Calculated properties

ωB97M-V//ωB97X-D3(BJ) gives the gas-phase dissociative electron attachment e⁻ + Mg(OH)(acac) → Mg(OH)⁻ + acac (acac: acetylacetonato) (remark: not checked against measurements) a thermochemical threshold energy at 0 K of 4.01 eV.